Computed values

Compound & Symmetry & Functional & Remark & Result \\
\hline
ZrV$_{3}$O$_{9}$ (zirconium vanadium oxide) & #9 & r2SCAN+U and HSE06 & signs depend on the cell's orientation & piezoelectric modulus e$_{31}$ -0.16 C/m2; piezoelectric modulus e$_{32}$ -0.19 C/m2; piezoelectric modulus e$_{33}$ 0.01 C/m2; piezoelectric modulus e$_{35}$ 0.01 C/m2 \\
AgGaSeTe & #9 & r2SCAN+rVV10 and r2SCAN & signs depend on the cell's orientation & piezoelectric modulus e$_{11}$ -0.04 C/m2; piezoelectric modulus e$_{12}$ 0.07 C/m2; piezoelectric modulus e$_{13}$ 0.05 C/m2; piezoelectric modulus e$_{15}$ -0.19 C/m2; piezoelectric modulus e$_{24}$ 0.17 C/m2; piezoelectric modulus e$_{26}$ 0.04 C/m2 \\
AgMg2InS4 & Cm & r²SCAN & signs depend on the cell's orientation & piezoelectric modulus e$_{11}$ 0.37 C/m2; piezoelectric modulus e$_{12}$ -0.11 C/m2; piezoelectric modulus e$_{13}$ 0.09 C/m2; piezoelectric modulus e$_{15}$ 0.38 C/m2; piezoelectric modulus e$_{24}$ -0.11 C/m2; piezoelectric modulus e$_{26}$ -0.11 C/m2 \\
Ge$_{2}$HfO$_{7}$Sr & #5 & r²SCAN & signs depend on the cell's orientation & piezoelectric modulus e$_{14}$ 0.47 C/m2; piezoelectric modulus e$_{16}$ 0.34 C/m2; piezoelectric modulus e$_{21}$ -0.09 C/m2; piezoelectric modulus e$_{22}$ -0.38 C/m2; piezoelectric modulus e$_{23}$ -0.36 C/m2; piezoelectric modulus e$_{25}$ 0.10 C/m2 \\